First-principles data

- scandium hafnium indium carbide Sc$_2$HfInC (space group P4/mmm, #123): r²SCAN G 96.4 GPa, Young's modulus 228 GPa, Poisson's ratio ν 0.18, density 7.11 g/cm³, hydrostatic bulk modulus 119 GPa, universal anisotropy index (5G_V/G$_R$ + K$_V$/K$_R$ − 6) 0.07
- C$_{12}$H$_6$O$_2$S$_2$ (space group P2$_1$/c, #14): r²SCAN+rVV10 G 6.2 GPa, Young's modulus 16.2 GPa, Poisson's ratio ν 0.30, density 1.70 g/cm³, hydrostatic bulk modulus 12.4 GPa, universal anisotropy index (5G_V/G$_R$ + K$_V$/K$_R$ − 6) 4.9
- Ti3Cu2Zn (space group P4/mmm): r²SCAN G 51.2 GPa, Young's modulus 136 GPa, Poisson's ratio ν 0.33, density 6.31 g/cm³, hydrostatic bulk modulus 130 GPa, universal anisotropy index (5G_V/G$_R$ + K$_V$/K$_R$ − 6) 2.2
- LaSnF7 (space group P21): r²SCAN G 23.4 GPa, Young's modulus 57.3 GPa, Poisson's ratio ν 0.22, density 4.29 g/cm³, hydrostatic bulk modulus 29.8 GPa, universal anisotropy index (5G_V/G$_R$ + K$_V$/K$_R$ − 6) 4.2